First-principles data

## reaction Sc(CH3NCH2)* → Sc* + CH3NCH2* on Sc/Si-terminated ScSi(010) (axes c < a < b)
rev-vdW-DF2 results
Sc-C distance in the transition state (breaking bond): 3.11 Å
magnitude of the transition state's imaginary frequency (rigid slab): 146 cm-1
net Bader charge on the adsorbate in the transition state: -0.73 e
zero-point correction to the forward barrier: -0.07 eV